formula, space group, system, theory, remark, mean defect scattering rate of 2 THz phonons [ns⁻¹], mean defect scattering rate of 3 THz phonons [ns⁻¹], mean defect scattering rate of 4 THz phonons [ns⁻¹], mean defect scattering rate of 6 THz phonons [ns⁻¹], mean defect scattering rate of 8 THz phonons [ns⁻¹], mean defect scattering rate of 12 THz phonons [ns⁻¹]
3C-silicon carbide, "F4̄3m, no. 216", "Cl(C), 1×10²⁰ cm⁻³ of defects in the +1 charge state, neglecting phonon-carrier scattering", PBEsol (partly with r²SCAN force constants) + T-matrix and Boltzmann transport, "the same calculation in r2SCAN missed its lab check on dopants that give free carriers; the defect's scattering is probably a little low; from a small supercell, whose images affect the defect strongly", 0.25, 1.8, 12, 280, 150, 110